DFT results

yttrium cobalt germanide (YCo₃Ge₂) (P6/mmm) by r²SCAN (remark: metallic, and in good metals electrons carry most of the heat) → B/G 1.55, longitudinal sound velocity 6.22 km/s, shear wave velocity 3.66 km/s, average elastic wave velocity v_m 4.06 km/s, T_Debye 498 K, amorphous limit of the lattice thermal conductivity 1.3 W m⁻¹ K⁻¹